According to HISS, nitrogen substituting for oxygen near the interface of amorphous HfO2 on amorphous SiO2 (1.3 Å into the amorphous HfO2 from interface 1, at a site bonded to 3 Hf, Fermi level at the VBM of amorphous HfO2, against N2 molecules and O2 molecules) (remark: one site in one model; includes a wider rearrangement of the stack; not checked against measurements) has a formation energy (charge +2) of -0.01 eV.
According to PBEsol + Kubo-Greenwood, randomly placed Ru atoms on Al sites in Al (space group Fm-3m, #225) (5.8 per 100 lattice sites, atoms at rest, averaged over directions) has a residual resistivity of 32.7 μΩ cm and a residual resistivity per defect concentration of 5.7 μΩ cm per % of sites.
At the DFT-r2SCAN level, an In atom (with a share of the trapped electrons; neighbours O at 2.16, 2.20 and 2.28 Å; nearest metal Ga at 2.83 Å; 2.54 Å from the defect) at interstitial H (charge -1; as a hydroxyl; nearest metals Ga at 2.4 Å, Ga at 2.5 Å, In at 2.5 Å, Ga at 3.3 Å and Ga at 3.5 Å) in amorphous multicomponent oxide with In, Ga and Zn cations in a mole ratio of 1:4:1 (remark: such values missed their lab check, which had only other elements; a learned potential made the glass; the structure isn't a minimum in HSE06; metals trap two of the electrons, and in HSE06 such forms are almost never as stable as charge +1; includes a lasting rearrangement of the glass) shows a quadrupole coupling C_Q of ¹¹⁵In of -252 MHz and a field-gradient asymmetry η of 0.47.
According to DFT-HSE06, the Vac_N–Hf_Al complex in 2H-AlN (net spin 0 μB at charge +2 and 1 μB at charge +1) (remark: the pair isn't bound at some charges) has a mass-weighted displacement ΔQ between the charge states (+2/+1) of 1.52 amu^½ Å and a largest displacement of an atom between the charge states (+2/+1) of 0.14 Å.
According to rev-vdW-DF2, an adlayer of atomic Ru on Al/Ru-terminated RuAl(110) (1.01 nm² cell) (remark: lies above a mixture of thinner and denser layers in rev-vdW-DF2; the program warned about an electronic state) has a work function (5.9 per nm²) of 4.75 eV, a mean Bader charge per adsorbate (5.9 per nm²) of -0.29 e, a work function (7.9 per nm²) of 5.00 eV and a mean Bader charge per adsorbate (7.9 per nm²) of -0.31 e.
According to r²SCAN+rVV10, the reaction N2H4 → NH2* + NH2* (dissociative adsorption) on bare Ni(111) facet (0.83 nm² cell) has a zero-point correction to the activation barrier (from the adsorbed state) of -0.14 eV, a zero-point correction to the transition-state energy (relative to the separated reactants) of -0.07 eV, a zero-point correction to the adsorption energy before reaction of 0.07 eV and a zero-point correction to the reaction energy (from the separated reactants to the product) of -0.05 eV.
According to r²SCAN on HSE06 geometries, the W_Hf–La_Zr complex in ordered Hf0.5Zr0.5O2 (space group Pc, #7) (polar orthorhombic phase, Hf and Zr in alternate (001) planes, charge -2, spin 3/2, about C1 symmetry, nucleus: Hf with 7 O at 2.04 to 2.25 Å, 3.41 Å from the atom with the most spin) (remark: hardly checked against measurements for such a metal; the isotropic part lacks core polarization) has an isotropic ¹⁷⁷Hf hyperfine coupling a of 3.64 MHz and an axial ¹⁷⁷Hf hyperfine coupling b (A∥ = a + 2b) of 0.16 MHz.
According to CCSD(T)//ωB97X-D3(BJ), gaseous TiF3(NMe2) (name: (dimethylamido)trifluorotitanium) (remark: not checked against measurements) has a vertical ionization energy of 9.62 eV, an adiabatic ionization energy of 8.97 eV, a vertical electron affinity of 0.21 eV and an adiabatic electron affinity of 1.05 eV.
According to rev-vdW-DF2, an ordered monolayer of the phosphonic acid C11H25O4P (R-PO(OH)2 → RPO3H* + H*, R = 11-hydroxyundecyl, H* on a surface anion) on bare rutile TiO2(110) (2.61 molecules per nm², 1 per cell) (remark: not checked against measurements; sensitive to the slab's thickness) has a reaction energy per molecule (from the uncoated surface and the gas, negative if favourable) of -3.45 eV and a reaction energy per area (from the uncoated surface and the gas, negative if favourable) of -9.0 eV/nm².
At the r²SCAN+rVV10 level, a silicon dangling bond backed by two Si and one Ge near the interface of SiO2 on Si0.5Ge0.5(001) biaxially strained to Si (0.8 Å into the Si0.5Ge0.5 from interface 2, total charge 0, reaction: Si-H + H2O → Si-OH + H2) (remark: one path at one site in one model; not checked against measurements) shows an energy of the initial state relative to the neutral passivated site alone and H2O in the gas of 0.03 eV, an energy of the transition state relative to the neutral passivated site alone and H2O in the gas of 1.23 eV and an energy of the final state relative to the neutral passivated site alone and H2O in the gas of -0.15 eV.
According to DFT-HSE06, Ag_Si in Si-I (charge +1, spin 1, about Cs symmetry, nucleus: Si with 4 Si at 2.35 to 2.36 Å, 5.84 Å from the atom with the most spin, mean of 4 alike) (remark: the ground state is unsure; the isotropic part lacks core polarization) has a principal ²⁹Si hyperfine value (smallest in size) of -2.10 MHz, a principal ²⁹Si hyperfine value (middle in size) of -2.22 MHz and a principal ²⁹Si hyperfine value (largest in size) of -5.34 MHz.
According to RPBE, diffusion of Nb through the fcc Ir lattice (remark: the same calculation in r2SCAN missed its lab check) has a migration barrier of the pair of substitutional Nb and a vacancy on Ir sites of 2.63 eV.
According to DFT-r2SCAN, an In vacancy near the HfO2/InAs(001) interface with In termination (3.5 Å into the InAs from interface 2, the lower cation-terminated (001) face of InAs against HfO2, at a site bonded to 4 As) (remark: one site in one model; one charge is only metastable; not converged with the cell's size; the same calculation in HSE06 missed its lab check) has a transition level above valence band of InAs (0/-1) of 0.01 eV and a transition level above valence band of InAs (-1/-2) of 0.63 eV.
According to harmonic transition-state theory on optB88-vdW//rev-vdW-DF2, Si3H8* → SiH3SiH2SiH2* + H* on Ru/Si-terminated RuSi(110) (CsCl-type) with 12.3 F per nm² already adsorbed (0.97 nm² cell) (remark: the same calculation in rev-vdW-DF2 missed its lab check on clean surfaces' barriers; the layer has a lower arrangement that the search missed; the surface itself rearranges; counts from the reactant's rearranged layer; may include a further rebuilding of the surface) has a log10 of the reaction probability per collision from the gas (300 °C, if the layer doesn't block it) of -0.3.
According to r²SCAN+rVV10, Zn_5 on clean tetragonal W2N(001) (β-Mo2N structure) (lowest form found, unreacted with the surface) (remark: this method missed its lab check; the program warned about an electronic state; the slab's magnetism may be an artefact; the surface is metastable, as it has a lower form) has a binding energy per atom against isolated adatoms (positive if bound) of 0.12 eV, an energy to detach one atom as an isolated adatom of 0.38 eV, an energy per atom relative to the bulk metal of -0.55 eV, a binding energy per atom against free atoms (positive if bound) of 2.23 eV and an energy to split into adsorbed clusters of 3 and 2 atoms of 1.23 eV.
At the HSE06 on r²SCAN+rVV10 geometries level, non-polar orthorhombic (Pbcn) ZrO2 with Se on 6.25% of the anion sites (stress-free, Zr32O60Se4 cell) (remark: not checked against measurements) shows a highest filled level relative to the polar Pca21 phase's (aligned at the anions) of -0.25 eV and a lowest empty level relative to the polar Pca21 phase's (aligned at the anions) of 0.24 eV.
At the DFT-r2SCAN level, a Si dangling bond back-bonded to three C atoms near the Al2O3/4H-SiC(0001) interface (0.8 Å into the 4H-SiC from interface 1, the Si face, (0001), of 4H-SiC against Al2O3, total charge 0, reaction: Si• + HCl → Si-Cl + H) (remark: one path at one site in one model; the start was held apart, and is no minimum; not checked against measurements) shows an energy of the initial state relative to the neutral dangling bond alone and HCl in the gas of 0.96 eV.
According to DFT-r2SCAN, an O atom (bonded to 4 In; 2.88 Å from the defect) at an O vacancy holding one H (charge +1; as H on metal; the missing O was bonded to 4 In; nearest metals In at 2.0 Å, In at 2.0 Å, In at 2.3 Å, In at 3.6 Å and In at 3.6 Å) in amorphous multicomponent oxide with In, Ga and Zn cations in a mole ratio of 5:1:3 (remark: not checked against measurements; a learned potential made the glass; without the cell's charged background, about 0.2 eV higher per unit of positive charge; with the core hole its sign may differ) has an initial-state O 1s binding-energy shift (relative to its element's mean in the defect-free film) of 0.42 eV and an initial-state O 1s binding-energy shift (relative to the same atom without the defect) of 0.23 eV.
At the harmonic transition-state theory on optB88-vdW//rev-vdW-DF2 level, the reaction Ru(dmpd)2* → Ru(dmpd)* + dmpd* on Ru(0001) precovered with 3.8 NH per nm² (1.59 nm² cell, dmpd: 2,4-dimethylpentadienyl) (remark: the same calculation in rev-vdW-DF2 missed its lab check on clean surfaces' barriers; the path may rise further; only an estimate, as no saddle converged; may be too fast, as any rise to the separated fragments isn't counted) shows a log10 of the forward rate constant in s⁻¹ (200 °C) of 8.0, a log10 of the forward rate constant in s⁻¹ (300 °C) of 8.7 and a log10 of the forward rate constant in s⁻¹ (400 °C) of 9.2.
At the ωB97M-V/C-PCM//B3LYP-D4 level, the aqueous cleavage of the Si-O bond of Si(OH)3-OSi(NH2)3 (a cluster model of silicon oxynitride) by water (helped by H3PO4) (3 further explicit waters, etchant at 1 mol/L, associative path) (remark: this method missed its lab check; in ωB97M-V/SMD it lies below a neighboring minimum, so is no barrier from that side) shows a Gibbs energy of the second transition state relative to the separated reactants (2 H transfers, 25 °C) of 73.3 kJ/mol and a Gibbs energy of the third transition state relative to the separated reactants (Si-O breaks, 25 °C) of 63.7 kJ/mol.
At the DFT-PBEsol level, a supported Co_5 cluster on bare c-TaN(100) with a distorted substrate (lowest form found, unreacted with the surface) (remark: the same calculation in r2SCAN+rVV10 missed its lab check; the intact adatom is only metastable; a soft, vacancy-free slab, unlike the real crystal) shows a binding energy per atom against isolated adatoms (positive if bound) of 0.74 eV and an energy to detach one atom as an isolated adatom of 1.18 eV.
According to LAK on r²SCAN geometries, an O atom (neighbours Ga at 1.79 Å (which has 3 O), Zn at 2.03 Å (4 O), In at 2.14 Å (3 O); 2.65 Å from the defect) at an O vacancy holding one H (charge 0; as H on metal; the missing O was bonded to 2 Ga and 1 Zn; nearest metals Ga at 1.8 Å, Ga at 1.8 Å, In at 3.0 Å, Zn at 3.1 Å and Zn at 4.0 Å) in amorphous InGaZnO4 of low density (5.24 g/cm³) (remark: not checked against measurements; a learned potential made the glass; this form is never the stable one in HSE06) has an isotropic ¹⁷O hyperfine coupling of -47.8 MHz, a principal ¹⁷O hyperfine value (smallest in size) of -38.2 MHz, a principal ¹⁷O hyperfine value (middle in size) of -38.4 MHz and a principal ¹⁷O hyperfine value (largest in size) of -66.9 MHz.
At the HSE06 ΔSCF on r²SCAN+rVV10 geometries level, an O atom (bonded to C; accepting an H bond from O) of intact adsorbed hexafluoroacetylacetone (enol) on clean MgO(100) (coverage 0.71 per nm²) (remark: its lab check passed, but had no case like this; at best metastable, as a reacted form is lower; a bond of the surface opens) shows a core-level O 1s binding energy (from the vacuum level of the adsorbate-free surface, calibrated to one measured line) of 535.56 eV and a core-level O 1s binding-energy shift (relative to the substrate's own line) of 1.87 eV.
At the DD-RSH-CAM level, Sc_Pb in macedonite (O3PbTi) shows a distance from the Sc atom to its nearest neighbour, O (charge +1) of 2.07 Å, a displacement of the Sc atom from the lattice site (charge +1) of 0.48 Å, a distance from the Sc atom to its nearest neighbour, O (charge 0) of 2.07 Å and a displacement of the Sc atom from the lattice site (charge 0) of 0.49 Å.
At the PBEsol ΔSCF on r²SCAN geometries level, the Vac_Cd–F_Te complex in cubic CdTe (charge +1, atom: Cd with 1 F at 2.20 Å and 3 Te at 2.80 to 2.92 Å, 2.2 Å from the defect) (remark: such values missed their lab check, which had only other elements) shows a core-level Cd 3d binding-energy shift (relative to the perfect crystal) of 0.21 eV.
According to DFT-HSE06, the Cu_i–In_Hf complex in baddeleyite-type HfO2 (charge +1, spin 1/2, about C1 symmetry, nucleus: Hf with 7 O at 2.04 to 2.25 Å, 3.78 Å from the atom with the most spin) has a net spin on the atom (in its Voronoi cell) of 0.003 electrons and a net d spin on the atom (in its PAW sphere) of 0.002 electrons.
At the r²SCAN+rVV10 level, P_i in rock-salt PbSe (remark: this charge state isn't settled) shows a distance from the P atom to its nearest neighbour, Se (charge +3) of 2.24 Å, a distance from the P atom to its nearest neighbour, Se (charge 0) of 2.18 Å and a distance from the P atom to its nearest neighbour, Se (charge -1) of 2.20 Å.
At the DD-RSH-CAM level, P_i in ordered Mg0.75Cd0.25Te (space group P-43m, #215) (an ordered alloy) (remark: the guest may have taken a host atom's site) shows a distance from the P atom to its nearest neighbour, Te (charge +3) of 2.53 Å.
At the transition-state theory on HSE06-D3(BJ)//r²SCAN+rVV10 level, the reaction O-H* + SiCl4 + MeNH2 → O-SiCl3* + MeNH2·HCl (first ligand exchange) on α-cristobalite SiO2(101) at a hydroxyl coverage of 4.9 nm⁻² (one OH per silanol Si) (1.63 nm² cell) (remark: r2SCAN+rVV10 missed its lab check on barriers) shows a log10 of the rate constant of crossing the barrier in s⁻¹ (from the adsorbed state, 100 °C) of 5.2, a log10 of the rate constant of crossing the barrier in s⁻¹ (from the adsorbed state, 200 °C) of 6.5, a log10 of the rate constant of crossing the barrier in s⁻¹ (from the adsorbed state, 300 °C) of 7.3 and a log10 of the rate constant of crossing the barrier in s⁻¹ (from the adsorbed state, 400 °C) of 7.8.
At the DFT-r2SCAN level, Li_Al in Al3Ru2 (space group I4/mmm, #139) (the lowest of the inequivalent sites, rich limits set by the pure elements or spontaneous vacancies, ignoring other compounds) (remark: not checked against measurements) shows a solution energy (Ru-rich, Li from bulk Li) of 0.38 eV and a solution energy (Al-rich, Li from bulk Li) of 1.65 eV.
At the DFT-r2SCAN level, a Zn atom (bonded to 5 O; to 4 O without the defect; 3.44 Å from the defect) at interstitial H (charge -1; as H on metal; nearest metals In at 1.8 Å, Zn at 1.9 Å, Zn at 2.1 Å, In at 2.9 Å and In at 2.9 Å) in amorphous In-Zn mixed oxide with a molar In-to-Zn ratio of 1:2 (remark: such values missed their lab check; a learned potential made the glass; usually not the lowest form at this charge) shows a quadrupole coupling C_Q of ⁶⁷Zn of -18.1 MHz and a field-gradient asymmetry η of 0.51.
At the CCSD(T)//ωB97X-D3(BJ) level, the gas-phase dissociative electron attachment e⁻ + MoCl3(OEt) → MoCl2(OEt)⁻ + Cl (remark: not checked against measurements) shows a thermochemical threshold energy at 0 K of 1.64 eV.